First-principles data

| formula | space group | functional | lowest optical phonon at the zone centre (negative if imaginary) [cm⁻¹] |
|---|---|---|---|
| W5V2 | I4/mmm | PET-OMat-S (machine-learned potential) | 70.39 |